CdZnPt2F12 [P-1], -1.5% biaxial strain in the (001) plane by PBE (remark: doubtful) -> hole mass (harmonic mean over directions) 3.452 m_e